Computed values

When the (02-21) face of bismuth magnesium titanate (Bi2MgTiO6) [R3] is calculated with r2SCAN+rVV10 (remark: perhaps lowered by a distortion), the surface energy is 1.14 J m⁻².